First-principles data

crystal, space group, functional, mean on site force constant (Fe) [N/m], mean on site force constant (Si) [N/m], mean on site force constant (P) [N/m], mean on site force constant (O) [N/m]
FeSiP3O11, R-3c, r2SCAN+U, 255, 800, 1021, 401